First-principles data

GGA-PBEsol run on W2MoO7F2 (space group C2/m) finished: shear modulus = 93 GPa, Young's modulus = 239 GPa
GGA-PBEsol run on Li4RhAu6Ge6 (space group Im-3m) finished: shear modulus = 44 GPa, Young's modulus = 115 GPa
r²SCAN run on (01-12)-oriented TlBa2NbO6 surface (space group R-3m) finished: ionization energy = 4.42 eV
r²SCAN run on Na6Be3(BO3)4 (space group R3c) finished: static permittivity = 5.6
r2SCAN+rVV10 run on BaSrMg2Zn2P4 (space group P2_1/m) finished: bulk modulus = 62 GPa
HSE run on Be2Al2O5 (space group C222_1) finished: calculated band gap = 8.01 eV
r2SCAN+rVV10 run on Zn3In20SnO32 (space group P-43m) finished: density = 6.81 g/cm³, energy above competing phases = 91 meV/atom, cohesive energy = 4.46 eV/atom, states at Fermi level = 0.08 per eV per atom
Boltzmann equation in r2SCAN run on CuBe18BSe20 (space group P-42m), temperature: 300 finished: mean lattice thermal conductivity in r2SCAN at 300 K = 37.6 W/(m K), lattice thermal conductivity in its worst direction at 300 K by the Boltzmann equation in r2SCAN = 25.35 W/(m K), ratio of the best direction's lattice thermal conductivity to the worst's at 300 K by the Boltzmann equation in r2SCAN = 1.72, mean width of the phonons, as a share of their frequency, at 300 K by the Boltzmann equation in r2SCAN = 0.28 %
r²SCAN run on (311)-oriented SrAcGaTiO6 surface (space group F-43m) finished: surface energy = 1.36 J/m2
r²SCAN run on orthorhombic cobalt ditelluride finished: energy of formation = -0.17 eV/atom; vs expt.: formation enthalpy -19.5 kcal/mol (measured at 603-723 K, corrected to 298 K with estimated heat capacity change, emf cell)
r2SCAN0 run on Tm2ZrO5 (space group Cmcm) finished: static permittivity = 10.7
r²SCAN run on TiW4 (space group R-3m) finished: ratio of the second-greatest to the greatest of the three principal plasma energies = 1, share of sunlight that a flat surface absorbs = 37 %, transmittance of daylight through a film 10 nm thick = 18 %, plasmonic quality −ε1/ε2 at 633 nm = 0.06, reflectance at 633 nm = 59 %, contrast of the reflectance between polarisations at 633 nm = 0 points
HSE run on TaSbO4 (space group P2_1/c) finished: calculated band gap = 4.27 eV; vs expt.: TaSbO4 (phase not stated): band gap 3.7 eV (powder)
r²SCAN run on Y3AlN (space group Pm-3m) finished: net moment = 0.00 μB/atom
r²SCAN run on Sc2ZrN3 (space group P-3m1), spin-orbit: if heavy finished: phonon-limited resistivity at 300 K along the best direction in r2SCAN, with any correction for spin-orbit coupling = 14.95 μΩ cm, ratio of the highest to the lowest resistivity by direction in r2SCAN, with any correction for spin-orbit coupling = 2.08, phonon-limited resistivity at 77 K by Ziman's formula in r2SCAN, with any correction for spin-orbit coupling = 0.89 μΩ cm, rise of the phonon-limited resistivity with temperature at 300 K = 0.482 % per K, Drude lifetime of the electrons at 300 K in r2SCAN, with any correction for spin-orbit coupling = 11.2 fs, plasma energy in r2SCAN, with any correction for spin-orbit coupling = 4.91 eV
r²SCAN run on Au4CdP12 (space group P2_1/c) finished: volume = 19.5 Å³/atom
HSE run on Ca2ZnAs2 (space group Cmc21) finished: volume = 24.0 Å³/atom
HSE06+D3 run on CuZnAuSiTe4 (space group I-4) finished: energy of formation = -0.16 eV/atom
HSE run on Sr3Hg3Sb4 (space group P2/m) (remark: without spin-orbit coupling) finished: calculated band gap = 0.00 eV
HSE run on gadolinium tungstate (Gd2W3O12) (space group P2_13) finished: calculated band gap = 6.32 eV
r²SCAN run on Sn5TeS4 (space group Pnma) finished: volume = 27.5 Å³/atom
rev-vdW-DF2 run on Na3Li3Sb2F12 (space group Ia-3d) finished: energy of formation = -2.71 eV/atom
HSE run on Li2CuTaSe4 (space group P-42m) finished: calculated least direct gap = 3.23 eV, density = 4.21 g/cm³, energy above competing phases = 0 meV/atom
perturbation theory (r2SCAN) run on MgCdSb4 (space group F222), temperature: 300, bands: hse06, carriers: holes, doping: 19 finished: electronic permittivity, as AMSET was given it = 15.6
r2SCAN+rVV10 run on Li2In4AlAs3Se4 (space group Cmc21) finished: density = 4.73 g/cm³, energy above competing phases = 27 meV/atom, cohesive energy = 3.46 eV/atom
the Boltzmann equation for a metal (on r2SCAN's electron-phonon coupling, with PBEsol's spin-orbit correction) run on SrSc3Te6 (space group C2/m), spin-orbit: if heavy finished: phonon-limited resistivity at 300 K in r2SCAN, with any correction for spin-orbit coupling = 55.11 μΩ cm, phonon-limited resistivity at 300 K along the best direction in r2SCAN, with any correction for spin-orbit coupling = 37.12 μΩ cm, ratio of the highest to the lowest resistivity by direction in r2SCAN, with any correction for spin-orbit coupling = 21.00, mean free path of electrons at 300 K in r2SCAN, with any correction for spin-orbit coupling = 11.8 nm, Drude lifetime of the electrons at 300 K in r2SCAN, with any correction for spin-orbit coupling = 21.4 fs, resistivity at 300 K of a square wire 8 nm wide in r2SCAN, with any correction for spin-orbit coupling = 68.1 μΩ cm
r2SCAN+U run on GaMoO3 (space group P6_3/mmc) finished: bulk modulus = 211 GPa
HSE run on Ge3SiO8 (space group Cmmm) finished: calculated least direct gap = 4.53 eV, calculated band gap with spin-orbit coupling = 4.53 eV, density = 5.83 g/cm³, energy above competing phases = 60 meV/atom
r²SCAN run on Sc7B10S2 (space group P-31m) finished: volume = 12.3 Å³/atom
r²SCAN run on Sr2Bi2ZnTi3O12 (space group P4_2cm) finished: density = 6.20 g/cm³, cohesive energy = 5.57 eV/atom
an optimally tuned hybrid (PBE-based) run on zinc-blende CdS (space group F-43m) finished: tuned share of exact exchange at short range = 29.6 %, spread of the Wannier function that it's tuned on = 2.86 Å²
a fit to the RPA's screening (on r2SCAN's bands) run on Na2SbBr5 (space group P-1) finished: inverse range of the screening = 1.12 Å⁻¹